Task: estimate the RPBE//rev-vdW-DF2 result for the splitting of adsorbed CH into adsorbed carbon and hydrogen atoms on the rhodium (211) surface already carrying 5.6 carbon atoms per square nanometer (1.07 nm² surface supercell) (remark: the layer has a lower arrangement that the search missed; the surface itself rearranges; counts from the reactant's rearranged layer).
Answer: energy of the transition state less that on the clean surface, both relative to the gas 0.53 eV

Task: estimate the rev-vdW-DF2 result for the reaction AlCl* → Al* + Cl* on Al/Rh-terminated RhAl(110) precovered with 8.9 O per nm² (1.01 nm² cell) (remark: this method missed its lab check on clean surfaces' barriers; the saddle has no imaginary mode on a rigid slab; the surface itself rearranges; the layer rearranges into a higher form than its reference, and a lower one may exist; may include a further rebuilding of the surface).
Answer: energy of the transition state less that on the clean surface, both relative to the gas -0.97 eV

Q: What does optB88-vdW//rev-vdW-DF2 give for the reaction (CH3)2NNH2* → CH3N(CH2)NH2* + H* on Mo(110) precovered with 10.7 NH per nm² (1.12 nm² cell) (remark: the same calculation in rev-vdW-DF2 missed its lab check on clean surfaces' barriers; it binds differently on the clean surface)?
A: The energy of the transition state less that on the clean surface, both relative to the gas is 1.60 eV.

Task: estimate the RPBE//rev-vdW-DF2 result for the reaction Ru(C2H5)Cp(CO)2* → Ru(C2H5)(CO)2* + (Cp)* on Ru(10-15) precovered with 8.9 NH per nm² (1.69 nm² surface supercell) (remark: the barrier may be too high, as the path starts above the reactants' lowest state; only an estimate, as no saddle converged; it binds differently on the clean surface; the clean surface's value is doubtful).
Answer: energy of the transition state less that on the clean surface, both relative to the gas 3.72 eV

Task: estimate the RPBE//rev-vdW-DF2 result for the reaction ScCp2Cl* → ScCp2* + Cl* on Al/Sc-terminated Al3Sc(111) precovered with 3.4 CH3CH(CH2)CH3 per nm² (2.03 nm² surface supercell) (remark: the barrier may be too high, as the path starts above the reactants' lowest state; it binds differently on the clean surface).
Answer: energy of the transition state less that on the clean surface, both relative to the gas 3.10 eV

Q: What does rev-vdW-DF2 give for the reaction Ti(C6H6)2* → Ti(cyclo[CCHCHCHCHCH])(C6H6)* + H* on Si-terminated C54-TiSi2(111) precovered with 13.2 H per nm² (1.82 nm² surface supercell) (remark: this method missed its lab check on clean surfaces' barriers; the layer has a lower arrangement that the search missed; the surface itself rearranges; counts from the reactant's rearranged layer; the search may have missed a lower arrangement of the layer; may include a further rebuilding of the surface; it binds differently on the clean surface)?
A: The energy of the transition state less that on the clean surface, both relative to the gas is 0.63 eV.

Task: estimate the RPBE//rev-vdW-DF2 result for Cl loss from SiCl4* to give SiCl3* and Cl* on the Si-terminated (112) facet of tetragonal-phase WSi2 already carrying 6.4 Br adatoms per nm² (1.24 nm² surface supercell) (remark: the layer has a lower arrangement that the search missed; the surface itself rearranges; counts from the reactant's rearranged layer; the top may be too high, as its layer is in a higher form than the reactant's; the clean surface's value is doubtful; it binds differently on the clean surface).
Answer: energy of the transition state less that on the clean surface, both relative to the gas 2.57 eV

Task: estimate the r2SCAN+rVV10//rev-vdW-DF2 result for the elementary step SiH3CH3* → SiH2CH3* + H* on the Cl-precovered (6.3 per nm²) Si-terminated PtSi(011) surface, axes b < a < c (1.58 nm² surface supercell) (remark: the same calculation in rev-vdW-DF2 missed its lab check on clean surfaces' barriers; the surface itself rearranges; it binds differently on the clean surface).
Answer: energy of the transition state less that on the clean surface, both relative to the gas 0.38 eV

Q: What does RPBE//rev-vdW-DF2 give for the reaction Ni(CH2CHCH2)2* → Ni(CH2CHCH2)(CH2CCH2)* + H* on Ni-terminated δ-Ni2Si(100) (axes b < a < c) precovered with 5.7 Cl per nm² (1.05 nm² cell) (remark: the layer rearranges into a higher form than its reference, and a lower one may exist; DFT didn't follow the whole path; it binds differently on the clean surface)?
A: The energy of the transition state less that on the clean surface, both relative to the gas is 2.04 eV.

Task: estimate the rev-vdW-DF2 result for the dissociation Si3H8* → SiH3SiH2* + SiH3* on the Si-terminated RhSi(011) surface (MnP structure, axis setting b < a < c) precovered with 12.6 Si atoms per nm² (1.58 nm² surface supercell) (remark: this method missed its lab check on clean surfaces' barriers; the search may have missed a lower arrangement of the layer; it binds differently on the clean surface; the clean surface's value is doubtful).
Answer: energy of the transition state less that on the clean surface, both relative to the gas 0.51 eV

Q: What does RPBE//rev-vdW-DF2 give for the reaction RuCp2* → Ru(Cp)* + (Cp)* on Al-terminated RuAl(100) precovered with 22.3 Ru per nm² (1.61 nm² surface supercell) (remark: the program warned about an electronic state; the search may have missed a lower arrangement of the layer; it binds differently on the clean surface; the clean surface's value is doubtful)?
A: The energy of the transition state less that on the clean surface, both relative to the gas is -5.33 eV.

Task: estimate the r2SCAN+rVV10//rev-vdW-DF2 result for the reaction IrCl(CO)3* → IrCl(CO)2* + CO* on Si-terminated IrSi(011) (axes b < a < c) precovered with 19.1 Ir per nm² (1.57 nm² cell) (remark: the same calculation in rev-vdW-DF2 missed its lab check on clean surfaces' barriers; the clean surface's value is doubtful; the top lies below the separated reactants or products).
Answer: energy of the transition state less that on the clean surface, both relative to the gas -0.48 eV

Task: estimate the r2SCAN+rVV10//rev-vdW-DF2 result for the reaction Cu(dmap)2* → Cu(dmap)* + dmap* on Al-terminated θ-CuAl2(001) precovered with 2.7 C2H5 per nm² (1.83 nm² cell, dmap: 1-dimethylamino-2-propoxide) (remark: the same calculation in rev-vdW-DF2 missed its lab check on clean surfaces' barriers; the saddle has no imaginary mode on a rigid slab; the surface itself rearranges; the clean surface's value is doubtful).
Answer: energy of the transition state less that on the clean surface, both relative to the gas -0.26 eV

Task: estimate the rev-vdW-DF2 result for the reaction Ni(Me-amd)2* → Ni(Me-amd)* + Me-amd* on Al/Ni-terminated NiAl(110) precovered with 1.8 CH3CH(CH2)CH3 per nm² (1.64 nm² cell, Me-amd: N,N'-dimethylacetamidinate) (remark: this method missed its lab check on clean surfaces' barriers; it binds differently on the clean surface).
Answer: energy of the transition state less that on the clean surface, both relative to the gas 0.38 eV

Task: estimate the rev-vdW-DF2 result for the surface step H2* → 2 H* over Si-terminated Mo3Si(110) carrying 8.9 Si per nm² (1.35 nm² surface supercell) (remark: this method missed its lab check on clean surfaces' barriers; DFT didn't follow the whole path; it binds differently on the clean surface).
Answer: energy of the transition state less that on the clean surface, both relative to the gas 0.48 eV

Task: estimate the RPBE//rev-vdW-DF2 result for the reaction Co(EtCp)2* → Co(EtCp)* + (EtCp)* on Si-terminated CoSi2(111) precovered with 4.7 I per nm² (1.49 nm² cell) (remark: DFT didn't follow the whole path; the clean surface's value is doubtful).
Answer: energy of the transition state less that on the clean surface, both relative to the gas 1.25 eV

Q: What does RPBE//rev-vdW-DF2 give for the reaction Si3H8* → SiH3SiH2* + SiH3* on Si-terminated tetragonal MoSi2(112) precovered with 3.6 (Cp) per nm² (1.65 nm² surface supercell) (remark: the barrier may be too high, as the path starts above the reactants' lowest state; the layer rearranges into a higher form than its reference, and a lower one may exist; the search may have missed a lower arrangement of the layer; the clean surface's cell may differ in width)?
A: The energy of the transition state less that on the clean surface, both relative to the gas is 1.89 eV.

Q: What does optB88-vdW//rev-vdW-DF2 give for the reaction Co(Me-amd)2* → Co(CH3NC(CH3)NCH2)(Me-amd)* + H* on Co/Si-terminated CoSi(100) precovered with 2.6 Me-amd per nm² (1.56 nm² cell, Me-amd: N,N'-dimethylacetamidinate) (remark: the same calculation in rev-vdW-DF2 missed its lab check on clean surfaces' barriers; the surface itself rearranges; the layer rearranges into a higher form than its reference, and a lower one may exist; the clean surface was searched harder than the layer; it binds differently on the clean surface)?
A: The energy of the transition state less that on the clean surface, both relative to the gas is 3.37 eV.

Q: What does optB88-vdW//rev-vdW-DF2 give for the reaction Si2H6* → SiH3SiH2* + H* on Ni/Si-terminated NiSi(111) precovered with 6.9 Cl per nm² (1.16 nm² cell) (remark: the same calculation in rev-vdW-DF2 missed its lab check on clean surfaces' barriers; the surface itself rearranges; it binds differently on the clean surface; the clean surface's value is doubtful)?
A: The energy of the transition state less that on the clean surface, both relative to the gas is 0.33 eV.

Q: What does rev-vdW-DF2 give for the reaction AlH(CH3)2* → AlH(CH3)* + CH3* on Al-terminated γ-TiAl(110) precovered with 10.2 CH3 per nm² (1.37 nm² cell) (remark: this method missed its lab check on clean surfaces' barriers; the layer has a lower arrangement that the search missed; the surface itself rearranges; the layer rearranges into a higher form than its reference, and a lower one may exist; may include a further rebuilding of the surface; it binds differently on the clean surface; the clean surface's value is doubtful)?
A: The energy of the transition state less that on the clean surface, both relative to the gas is 3.71 eV.

Task: estimate the rev-vdW-DF2 result for the reaction TaCl5* → TaCl4* + Cl* on Al-terminated Al3Ta(110) precovered with 4.3 I per nm² (1.4 nm² cell) (remark: this method missed its lab check on clean surfaces' barriers; it binds differently on the clean surface).
Answer: energy of the transition state less that on the clean surface, both relative to the gas 1.82 eV

Task: estimate the RPBE//rev-vdW-DF2 result for bond scission C2H2* → CHC* + H* on Ru/Si-terminated CsCl-structure RuSi(110) bearing 9.3 coadsorbed SiCl per nm² (0.97 nm² surface supercell) (remark: the layer has a lower arrangement that the search missed; the surface itself rearranges; the layer rearranges into a lower form than its reference; the top lies below the separated reactants or products).
Answer: energy of the transition state less that on the clean surface, both relative to the gas 0.67 eV

Q: What does optB88-vdW//rev-vdW-DF2 give for the reaction Si3H8* → SiH3SiHSiH3* + H* on Si-terminated NiSi2(111) precovered with 1.7 PF3 per nm² (1.15 nm² cell) (remark: the same calculation in rev-vdW-DF2 missed its lab check on clean surfaces' barriers; it binds differently on the clean surface)?
A: The energy of the transition state less that on the clean surface, both relative to the gas is 0.00 eV.

Q: What does rev-vdW-DF2 give for the reaction NbH3Cp2* → NbH2Cp2* + H* on Si-terminated NbSi2(10-12) precovered with 4.9 I per nm² (2.05 nm² surface supercell) (remark: this method missed its lab check on clean surfaces' barriers; the surface itself rearranges; it binds differently on the clean surface)?
A: The energy of the transition state less that on the clean surface, both relative to the gas is 0.87 eV.